Relaxed structures from a DFT study of SiH2CH3 adsorbed on Si-terminated tetragonal WSi2(112) precovered with 18.5 W per nm²

They can include metastable forms and reference structures, such as a clean host or a free molecule. Learned potentials proposed many of the starting structures, and made any amorphous part.

A slab (CH5Si61W47), relaxed in rev-vdW-DF2 with the first 48 atoms held:
114
Lattice="12.8777 0 0 -3.2607 9.6582 0 0 0 27.5" pbc="T T F"
Si 3.079 3.092 6
Si 9.518 3.092 6
Si -0.154 6.311 6
Si 6.285 6.311 6
Si 3.051 9.531 6
Si 9.49 9.531 6
Si 5.51 2.3 6.67
Si 11.949 2.3 6.67
Si 2.276 5.519 6.67
Si 8.715 5.519 6.67
Si -0.957 8.739 6.67
Si 5.482 8.739 6.67
W 1.479 1.485 7.322
W 7.918 1.485 7.322
W 4.685 4.705 7.322
W 11.124 4.705 7.322
W 1.451 7.924 7.322
W 7.89 7.924 7.322
Si 3.887 0.671 7.973
Si 10.326 0.671 7.973
Si 0.654 3.89 7.973
Si 7.093 3.89 7.973
Si 3.86 7.109 7.973
Si 10.299 7.109 7.973
Si 3.085 3.098 8.643
Si 9.524 3.098 8.643
Si -0.148 6.317 8.643
Si 6.29 6.317 8.643
Si 3.057 9.537 8.643
Si 9.496 9.537 8.643
W 5.493 2.283 9.294
W 11.932 2.283 9.294
W 2.26 5.503 9.294
W 8.699 5.503 9.294
W -0.973 8.722 9.294
W 5.465 8.722 9.294
Si 1.462 1.468 9.946
Si 7.901 1.468 9.946
Si 4.668 4.688 9.946
Si 11.107 4.688 9.946
Si 1.435 7.907 9.946
Si 7.874 7.907 9.946
Si 3.893 0.676 10.616
Si 10.332 0.676 10.616
Si 0.66 3.896 10.616
Si 7.099 3.896 10.616
Si 3.866 7.115 10.616
Si 10.304 7.115 10.616
W 3.067 3.081 11.302
W 9.509 3.083 11.273
W -0.151 6.309 11.302
W 6.267 6.304 11.28
W 3.055 9.518 11.305
W 9.473 9.532 11.311
Si 5.497 2.281 11.912
Si 8.71 5.522 11.871
Si 5.45 8.699 11.942
Si 11.914 2.276 11.954
Si 2.257 5.483 11.956
Si -0.974 8.732 11.955
Si 11.107 4.705 12.532
Si 1.456 1.489 12.623
Si 7.929 1.463 12.605
Si 4.679 4.681 12.595
Si 1.461 7.929 12.578
Si 7.876 7.912 12.573
W 3.93 0.671 13.213
W 7.114 3.929 13.163
W 10.295 7.153 13.228
W 10.311 0.675 13.257
W 0.65 3.901 13.273
W 3.85 7.076 13.276
Si -0.12 6.291 13.893
Si 9.468 3.014 13.987
Si 3.059 3.081 13.97
Si 6.242 6.28 13.965
Si 3.099 9.508 13.995
Si 9.438 9.534 13.977
Si 8.67 5.615 14.389
Si 5.808 2.297 14.533
Si 5.442 8.621 14.596
Si 11.893 2.391 14.688
Si -0.901 8.909 14.701
Si 2.213 5.436 14.772
W 10.995 4.77 15.073
W 1.364 1.579 15.231
W 4.845 4.598 15.228
W 7.823 7.836 15.21
W 1.494 8.025 15.179
W 8.013 1.272 15.407
W 10.611 0.624 16.02
W 3.895 1.411 15.95
W 7.778 3.848 15.999
W 0.45 4.092 16.246
W 3.842 6.887 16.235
W -0.895 6.86 16.283
W -2.863 8.757 16.474
W 10.388 3.045 16.835
W 2.947 3.933 16.83
W 6.547 6.073 16.758
W 9.219 6.107 16.78
W 2.933 9.473 16.823
W 5.853 2.532 17.073
W 5.536 8.612 17.053
W -0.195 1.801 17.345
W 1.537 6.357 17.288
W -0.23 9.109 17.309
Si -2.435 9.441 18.777
H 0.503 1.422 19.058
H -0.735 9.521 19.069
C -2.897 8.819 20.485
H -2.555 7.78 20.597
H 8.887 8.841 20.602
H -2.442 9.431 21.277

A slab (CH5Si61W47), relaxed in rev-vdW-DF2 with the first 48 atoms held:
114
Lattice="12.8777 0 0 -3.2607 9.6582 0 0 0 27.5" pbc="T T F"
Si 3.079 3.092 6
Si 9.518 3.092 6
Si -0.154 6.311 6
Si 6.285 6.311 6
Si 3.051 9.531 6
Si 9.49 9.531 6
Si 5.51 2.3 6.67
Si 11.949 2.3 6.67
Si 2.276 5.519 6.67
Si 8.715 5.519 6.67
Si -0.957 8.739 6.67
Si 5.482 8.739 6.67
W 1.479 1.485 7.322
W 7.918 1.485 7.322
W 4.685 4.705 7.322
W 11.124 4.705 7.322
W 1.451 7.924 7.322
W 7.89 7.924 7.322
Si 3.887 0.671 7.973
Si 10.326 0.671 7.973
Si 0.654 3.89 7.973
Si 7.093 3.89 7.973
Si 3.86 7.109 7.973
Si 10.299 7.109 7.973
Si 3.085 3.098 8.643
Si 9.524 3.098 8.643
Si -0.148 6.317 8.643
Si 6.29 6.317 8.643
Si 3.057 9.537 8.643
Si 9.496 9.537 8.643
W 5.493 2.283 9.294
W 11.932 2.283 9.294
W 2.26 5.503 9.294
W 8.699 5.503 9.294
W -0.973 8.722 9.294
W 5.465 8.722 9.294
Si 1.462 1.468 9.946
Si 7.901 1.468 9.946
Si 4.668 4.688 9.946
Si 11.107 4.688 9.946
Si 1.435 7.907 9.946
Si 7.874 7.907 9.946
Si 3.893 0.676 10.616
Si 10.332 0.676 10.616
Si 0.66 3.896 10.616
Si 7.099 3.896 10.616
Si 3.866 7.115 10.616
Si 10.304 7.115 10.616
W 3.067 3.081 11.302
W 9.509 3.083 11.273
W -0.151 6.309 11.301
W 6.267 6.304 11.28
W 3.055 9.518 11.305
W 9.473 9.532 11.311
Si 5.496 2.281 11.913
Si 8.71 5.522 11.872
Si 5.45 8.699 11.942
Si 11.913 2.276 11.954
Si 2.257 5.483 11.957
Si -0.975 8.732 11.957
Si 11.107 4.705 12.53
Si 1.457 1.49 12.623
Si 7.929 1.464 12.605
Si 4.679 4.681 12.595
Si 1.462 7.929 12.576
Si 7.876 7.912 12.572
W 3.929 0.672 13.214
W 7.115 3.928 13.164
W 10.294 7.152 13.229
W 10.311 0.675 13.257
W 0.649 3.901 13.273
W 3.85 7.076 13.275
Si -0.119 6.291 13.892
Si 9.467 3.014 13.989
Si 3.059 3.08 13.973
Si 6.243 6.281 13.964
Si 3.099 9.509 13.996
Si 9.438 9.536 13.976
Si 8.67 5.615 14.392
Si 5.806 2.297 14.534
Si 5.441 8.622 14.597
Si 11.893 2.391 14.688
Si -0.897 8.911 14.709
Si 2.212 5.437 14.771
W 10.995 4.77 15.07
W 1.363 1.583 15.233
W 4.847 4.598 15.226
W 7.823 7.839 15.208
W 1.496 8.02 15.174
W 8.012 1.273 15.408
W 10.611 0.626 16.021
W 3.898 1.395 15.951
W 7.766 3.848 15.999
W 0.45 4.093 16.247
W 3.845 6.885 16.237
W -0.901 6.858 16.28
W -2.864 8.757 16.471
W 10.383 3.049 16.832
W 2.948 3.932 16.824
W 6.549 6.077 16.756
W 9.219 6.107 16.782
W 2.932 9.467 16.825
W 5.847 2.528 17.073
W 5.535 8.617 17.055
W -0.2 1.804 17.345
W 1.535 6.37 17.284
W -0.221 9.099 17.317
Si -2.437 9.441 18.773
H 0.499 1.422 19.058
H -0.742 9.537 19.067
C -2.901 8.812 20.478
H -2.537 7.78 20.592
H 8.882 8.81 20.584
H -2.466 9.433 21.274

A slab (CH5Si61W47), relaxed in rev-vdW-DF2 with the first 48 atoms held:
114
Lattice="12.8777 0 0 -3.2607 9.6582 0 0 0 27.5" pbc="T T F"
Si 3.079 3.092 6
Si 9.518 3.092 6
Si -0.154 6.311 6
Si 6.285 6.311 6
Si 3.051 9.531 6
Si 9.49 9.531 6
Si 5.51 2.3 6.67
Si 11.949 2.3 6.67
Si 2.276 5.519 6.67
Si 8.715 5.519 6.67
Si -0.957 8.739 6.67
Si 5.482 8.739 6.67
W 1.479 1.485 7.322
W 7.918 1.485 7.322
W 4.685 4.705 7.322
W 11.124 4.705 7.322
W 1.451 7.924 7.322
W 7.89 7.924 7.322
Si 3.887 0.671 7.973
Si 10.326 0.671 7.973
Si 0.654 3.89 7.973
Si 7.093 3.89 7.973
Si 3.86 7.109 7.973
Si 10.299 7.109 7.973
Si 3.085 3.098 8.643
Si 9.524 3.098 8.643
Si -0.148 6.317 8.643
Si 6.29 6.317 8.643
Si 3.057 9.537 8.643
Si 9.496 9.537 8.643
W 5.493 2.283 9.294
W 11.932 2.283 9.294
W 2.26 5.503 9.294
W 8.699 5.503 9.294
W -0.973 8.722 9.294
W 5.465 8.722 9.294
Si 1.462 1.468 9.946
Si 7.901 1.468 9.946
Si 4.668 4.688 9.946
Si 11.107 4.688 9.946
Si 1.435 7.907 9.946
Si 7.874 7.907 9.946
Si 3.893 0.676 10.616
Si 10.332 0.676 10.616
Si 0.66 3.896 10.616
Si 7.099 3.896 10.616
Si 3.866 7.115 10.616
Si 10.304 7.115 10.616
W 3.068 3.086 11.293
W 9.511 3.08 11.275
W -0.157 6.311 11.315
W 6.267 6.304 11.274
W 3.053 9.518 11.309
W 9.475 9.531 11.307
Si 5.497 2.278 11.925
Si 8.709 5.519 11.865
Si 5.445 8.699 11.944
Si 11.915 2.28 11.955
Si 2.254 5.492 11.961
Si -0.972 8.732 11.952
Si 1.47 1.498 12.581
Si 7.923 1.453 12.614
Si 4.677 4.686 12.597
Si 11.106 4.7 12.554
Si 1.461 7.931 12.61
Si 7.868 7.908 12.567
W 3.935 0.672 13.226
W 7.111 3.928 13.157
W 10.295 7.141 13.226
W 10.313 0.676 13.254
W 0.653 3.907 13.275
W 3.847 7.081 13.272
Si 9.477 3.026 13.927
Si -0.135 6.274 13.91
Si 6.237 6.271 13.95
Si 9.421 9.527 13.942
Si 3.084 3.103 13.957
Si 3.094 9.504 14.031
Si 8.652 5.604 14.378
Si 5.846 2.326 14.588
Si 5.451 8.597 14.598
Si -0.958 8.876 14.609
Si 11.872 2.359 14.692
Si 2.212 5.472 14.775
W 10.938 4.742 15.134
W 1.418 1.572 15.151
W 4.821 4.633 15.228
W 7.82 7.805 15.201
W 1.424 8.103 15.244
W 8.095 1.265 15.4
W 3.919 1.532 16.019
W 7.882 3.809 16.002
W 10.641 0.594 16.074
W 0.402 4.107 16.214
W 3.809 6.91 16.238
W -0.937 6.91 16.276
W -2.89 8.835 16.393
W 6.546 6.007 16.726
W 9.224 6.157 16.77
W 3.056 9.564 16.832
W 10.589 2.955 16.928
W 2.865 3.935 16.881
W 5.566 8.549 17.066
W 5.961 2.533 17.161
W 0.226 1.735 17.337
W 1.464 6.276 17.267
W -0.387 9.206 17.321
H 6.29 1.094 18.332
Si 2.659 1.861 18.452
H 0.111 9.203 18.993
C 3.281 2.075 20.236
H 4.322 1.73 20.321
H 3.228 3.126 20.554
H 2.663 1.465 20.912

A slab (CH5Si61W47), relaxed in rev-vdW-DF2 with the first 48 atoms held:
114
Lattice="12.8777 0 0 -3.2607 9.6582 0 0 0 27.5" pbc="T T F"
Si 3.079 3.092 6
Si 9.518 3.092 6
Si -0.154 6.311 6
Si 6.285 6.311 6
Si 3.051 9.531 6
Si 9.49 9.531 6
Si 5.51 2.3 6.67
Si 11.949 2.3 6.67
Si 2.276 5.519 6.67
Si 8.715 5.519 6.67
Si -0.957 8.739 6.67
Si 5.482 8.739 6.67
W 1.479 1.485 7.322
W 7.918 1.485 7.322
W 4.685 4.705 7.322
W 11.124 4.705 7.322
W 1.451 7.924 7.322
W 7.89 7.924 7.322
Si 3.887 0.671 7.973
Si 10.326 0.671 7.973
Si 0.654 3.89 7.973
Si 7.093 3.89 7.973
Si 3.86 7.109 7.973
Si 10.299 7.109 7.973
Si 3.085 3.098 8.643
Si 9.524 3.098 8.643
Si -0.148 6.317 8.643
Si 6.29 6.317 8.643
Si 3.057 9.537 8.643
Si 9.496 9.537 8.643
W 5.493 2.283 9.294
W 11.932 2.283 9.294
W 2.26 5.503 9.294
W 8.699 5.503 9.294
W -0.973 8.722 9.294
W 5.465 8.722 9.294
Si 1.462 1.468 9.946
Si 7.901 1.468 9.946
Si 4.668 4.688 9.946
Si 11.107 4.688 9.946
Si 1.435 7.907 9.946
Si 7.874 7.907 9.946
Si 3.893 0.676 10.616
Si 10.332 0.676 10.616
Si 0.66 3.896 10.616
Si 7.099 3.896 10.616
Si 3.866 7.115 10.616
Si 10.304 7.115 10.616
W 3.071 3.083 11.305
W 9.508 3.078 11.275
W -0.156 6.307 11.306
W 6.266 6.313 11.272
W 3.054 9.515 11.312
W 9.476 9.533 11.3
Si 5.5 2.285 11.908
Si 8.714 5.528 11.866
Si 11.909 2.271 11.963
Si 2.247 5.479 11.968
Si -0.974 8.731 11.95
Si 5.445 8.702 11.951
Si 11.108 4.696 12.544
Si 1.454 1.49 12.616
Si 7.916 1.46 12.617
Si 4.684 4.687 12.589
Si 1.459 7.918 12.586
Si 7.879 7.924 12.563
W 7.111 3.95 13.141
W 3.928 0.672 13.209
W 10.293 7.155 13.222
W 10.305 0.673 13.282
W 0.652 3.887 13.275
W 3.85 7.069 13.29
Si 9.461 3.013 13.946
Si -0.142 6.264 13.913
Si 6.271 6.322 13.92
Si 9.435 9.544 13.944
Si 3.088 3.08 13.972
Si 3.082 9.49 14.022
Si 8.659 5.639 14.381
Si 5.838 2.327 14.522
Si 5.436 8.597 14.646
Si 11.844 2.342 14.744
Si -0.908 8.9 14.674
Si 2.223 5.423 14.781
W 10.927 4.735 15.085
W 1.393 1.577 15.211
W 4.924 4.65 15.219
W 7.85 7.874 15.197
W 1.458 7.984 15.188
W 8.007 1.27 15.424
W 3.951 1.317 15.911
W 7.924 3.847 15.985
W 10.522 0.606 16.118
W 0.383 4.122 16.201
W 3.808 6.865 16.247
W -0.995 6.879 16.274
W -2.87 8.995 16.446
W 6.567 6.085 16.712
W 3.044 3.741 16.783
W 9.232 6.214 16.777
W 2.915 9.517 16.828
W 10.42 3.009 16.931
W 5.839 2.598 17.037
W 5.429 8.558 17.117
W 1.355 6.314 17.264
W -0.279 9.089 17.262
W -0.154 1.799 17.406
H 2.848 3.412 18.601
Si 1.157 3.808 18.555
H 0.602 2.214 19.062
C 0.991 4.553 20.279
H 1.354 5.595 20.314
H -0.067 4.544 20.575
H 1.577 3.969 21.004

A slab (CH5Si61W47), relaxed in rev-vdW-DF2 with the first 48 atoms held:
114
Lattice="12.8777 0 0 -3.2607 9.6582 0 0 0 27.5" pbc="T T F"
Si 3.079 3.092 6
Si 9.518 3.092 6
Si -0.154 6.311 6
Si 6.285 6.311 6
Si 3.051 9.531 6
Si 9.49 9.531 6
Si 5.51 2.3 6.67
Si 11.949 2.3 6.67
Si 2.276 5.519 6.67
Si 8.715 5.519 6.67
Si -0.957 8.739 6.67
Si 5.482 8.739 6.67
W 1.479 1.485 7.322
W 7.918 1.485 7.322
W 4.685 4.705 7.322
W 11.124 4.705 7.322
W 1.451 7.924 7.322
W 7.89 7.924 7.322
Si 3.887 0.671 7.973
Si 10.326 0.671 7.973
Si 0.654 3.89 7.973
Si 7.093 3.89 7.973
Si 3.86 7.109 7.973
Si 10.299 7.109 7.973
Si 3.085 3.098 8.643
Si 9.524 3.098 8.643
Si -0.148 6.317 8.643
Si 6.29 6.317 8.643
Si 3.057 9.537 8.643
Si 9.496 9.537 8.643
W 5.493 2.283 9.294
W 11.932 2.283 9.294
W 2.26 5.503 9.294
W 8.699 5.503 9.294
W -0.973 8.722 9.294
W 5.465 8.722 9.294
Si 1.462 1.468 9.946
Si 7.901 1.468 9.946
Si 4.668 4.688 9.946
Si 11.107 4.688 9.946
Si 1.435 7.907 9.946
Si 7.874 7.907 9.946
Si 3.893 0.676 10.616
Si 10.332 0.676 10.616
Si 0.66 3.896 10.616
Si 7.099 3.896 10.616
Si 3.866 7.115 10.616
Si 10.304 7.115 10.616
W 3.069 3.081 11.293
W 9.51 3.079 11.274
W -0.156 6.309 11.303
W 6.268 6.309 11.273
W 3.052 9.52 11.309
W 9.477 9.532 11.303
Si 5.498 2.287 11.909
Si 8.707 5.524 11.857
Si -0.964 8.736 11.937
Si 11.914 2.274 11.958
Si 2.254 5.487 11.963
Si 5.443 8.7 11.952
Si 11.108 4.697 12.54
Si 1.464 1.487 12.609
Si 7.917 1.457 12.618
Si 4.679 4.69 12.587
Si 1.458 7.927 12.601
Si 7.869 7.916 12.574
W 3.924 0.673 13.228
W 7.112 3.935 13.158
W 10.307 7.157 13.212
W 10.314 0.678 13.275
W 0.656 3.899 13.27
W 3.85 7.082 13.27
Si 9.477 3.023 13.937
Si 3.061 3.099 13.938
Si -0.127 6.27 13.897
Si 9.425 9.534 13.928
Si 6.23 6.295 13.966
Si 3.078 9.487 14.033
Si 8.679 5.665 14.344
Si 5.78 2.3 14.498
Si 5.414 8.629 14.636
Si -0.946 8.854 14.599
Si 11.844 2.34 14.72
Si 2.173 5.421 14.778
W 10.988 4.744 15.086
W 1.391 1.555 15.208
W 4.798 4.626 15.225
W 7.821 7.858 15.214
W 1.424 8.029 15.227
W 7.986 1.335 15.378
W 3.878 1.562 15.995
W 8.027 3.938 15.997
W 10.5 0.613 16.09
W 0.418 3.994 16.237
W 3.75 6.891 16.23
W -0.903 6.879 16.278
W -2.848 8.961 16.413
W 6.552 6.039 16.722
W 9.252 6.231 16.753
W 10.396 3.063 16.906
W 2.925 3.931 16.876
W 2.982 9.512 16.879
W 5.929 2.777 16.991
W 5.475 8.514 17.098
W -0.27 1.653 17.346
W 1.449 6.181 17.316
W -0.306 9.183 17.265
Si 4.723 1.036 18.516
H 2.756 9.502 18.691
H 0.108 9.459 18.977
C 4.653 1.561 20.329
H 3.732 2.139 20.497
H 5.513 2.195 20.587
H 4.641 0.679 20.987
